Calculated properties

FeCuPr2O6 (P21/c, #14), gap: HSE06, wavelength: 589, thickness: 30 / r2SCAN+U (remark: 4f levels left out) / calculated EP at the smallest direct gap: 1.04 eV
quadruple perovskite Cr4Cu3LaO12 / r2SCAN+U / 4-phonon to total scattering rate ratio τ_4ph⁻¹/τ_tot⁻¹ for heat-carrying modes (phonon BTE, r2SCAN+U, 300 K): 2.0 %
Ni2ErSi2 (I4/mmm, #139) / r²SCAN (remark: 4f moments left out) / net spin moment: 0.00 Bohr magnetons per atom
Ga3Rh4Ta (I4/mmm, #139) / r²SCAN / calculated band gap: 0.00 eV
CuTb3O6 (P-1, #2) / r2SCAN+U (remark: 4f levels left out) / calculated direct band gap: 1.27 eV
GaIr2NaAs (P4/nmm, #129), gap: HSE06 / an index that was given by hand (remark: with an index that was given by hand) / two-pitch best-focus delta of the mask: 14.1 nm / thickness needed to block 193 nm light to OD 3: 72 nm / dense L/S contrast of the mask: 99.4 % / refractive index n of the film at 193 nm: 3.10
tetraarsenic triselenide (Pnma, #62) / r2SCAN+D4 (remark: with a line 88% as strong at 247 cm⁻¹) / ν (strongest IR line): 239 1/cm
Bi2FeLu6 (P-62m, #189), (11-20) surface / r2SCAN+rVV10 / γ_surf: 1.16 J m-2
PdBiSe (P213, #198) / r2SCAN+rVV10 / mean atomic volume: 22.5 Å³ per atom
Tl2Li2GeTe4 (Ibam, #72), temperature: 600, bands: hse06, carriers: electrons, doping: 19 / AMSET without the carriers' screening of phonons (r2SCAN's bands fitted to HSE06's, with spin-orbit coupling) / μe (AMSET, 600 K): 14 cm² V⁻¹ s⁻¹ / AMSET electron mobility along the second-best axis at 600 K: 14 cm² V⁻¹ s⁻¹ / fraction of electron scattering due to polar phonons in the pure crystal at 600 K: 99 % / intrinsic electron–polar-phonon scattering rate at 600 K: 270.4 per ps / electron drift mobility μ computed using AMSET at a carrier density of 10¹⁹ cm⁻³ and 600 K: 14 cm² V⁻¹ s⁻¹ / n-type electrical conductivity from AMSET at a carrier density of 10¹⁹ cm⁻³ and T = 600 K: 22 S/cm
SnIn4Ca3 (Cmcm, #63), (130) surface / r2SCAN+rVV10 / WF: 3.72 eV
double perovskite barium zinc tungstate / Boltzmann equation in r2SCAN+U / κC/(κP + κC) at T = 300 K (r2SCAN+U phonon BTE): 7.33 % / ratio of κph along the most conductive direction to that along the least conductive (300 K, Boltzmann equation, r²SCAN+U): 1.00 / smallest principal value of the lattice thermal conductivity tensor at 300 K from the Boltzmann transport equation with r²SCAN+U: 4.46 W/m-K / mean fractional linewidth ⟨Γ/ω⟩ at T = 300 K from the r2SCAN+U phonon Boltzmann equation: 2.27 % / Tr(κph)/3 at 300 K from the phonon Boltzmann equation at the r2SCAN+U level: 4.46 W/m-K
GaZnAsS (R3m, #160) / r2SCAN+rVV10 / ΔHf: -0.67 eV atom⁻¹
Rh3Ba4C5 (C2/m, #12) / r²SCAN / mean atomic volume: 21.3 Å³ per atom
Pt2Dy2O7 pyrochlore / HSE06 / ΔHf: -2.10 eV atom⁻¹
AgCu4Zr (F-43m, #216) / anisotropic Eliashberg theory in PBEsol / superconducting critical temperature Tc (anisotropic Migdal–Eliashberg): 1.3 K